Simulation summary

PBEsol predicts that Co at the Σ5 (210)[001] symmetric tilt grain boundary of Rh (fcc) (substitutional (Rh replaced), solute loading 3.1 atoms per nm²) has a cobalt solute magnetic moment of 1.64 μB.

PBEsol gives Co at the (10-12)[1-210] symmetric tilt grain boundary in hcp Ru (substituting for Ru, 1.46 solute atoms per nm²) (remark: the functionals differ on the solute's moment) a cobalt solute magnetic moment of 0.00 μB.

PBEsol predicts that the cobalt impurity at a Σ13 (510)/[001] symmetric tilt grain boundary in face-centered cubic copper (substitutional (Cu replaced), solute loading 1.02 atoms per nm²) has a cobalt solute magnetic moment of 1.68 μB.

PBEsol predicts that Co substituting for Ni at the Σ3 (112)[1-10] symmetric tilt grain boundary in CsCl-type NiAl (segregant areal density 1.24 nm^-2) (remark: the solute's site lies off the boundary plane; the functionals differ on the solute's moment) has a cobalt solute magnetic moment of 0.00 μB.

PBEsol predicts that Co substituting for Si at the Σ3 (112)[1-10] symmetric tilt grain boundary in fluorite CoSi2 (2.89 solute atoms per nm²) (remark: the functionals differ on the solute's moment) has a cobalt solute magnetic moment of 0.00 μB.

LDA predicts that Co substituting for Al at the Σ3 (112)[1-10] symmetric tilt grain boundary in CsCl-type RuAl (2.29 solute atoms per nm²) (remark: the functionals differ on the solute's moment) has a cobalt solute magnetic moment of 0.43 μB.